DFT results

Compound & Space group & Case & Theory & Remark & Result \\
\hline
(100)-oriented tetragonal Mg$_{3}$Ge$_{2}$ surface & No. 96 & 10.6 Å film & DFT-r2SCAN & - & density of states within about 0.2 eV of the Fermi level 0.248 states/eV per atom \\
(001)-oriented monoclinic Al$_{2}$Ni$_{3}$Co$_{2}$ surface & No. 12 & 11.2 Å film & WC & doubtful: it includes the strain energy of another functional's geometry & surface energy 3.32 J/m2 \\
(10-10)-oriented hexagonal Ti$_{3}$Zr$_{3}$GeSi$_{2}$ surface & No. 189 & 18.2 Å film & MGGAC & - & density of states within about 0.2 eV of the Fermi level 0.737 states/eV per atom \\
(001)-oriented orthorhombic AgCa$_{2}$N surface & No. 63 & 14.6 Å film & DFT-HSE06 & doubtful: it includes the strain energy of another functional's geometry & surface energy 0.56 J/m2 \\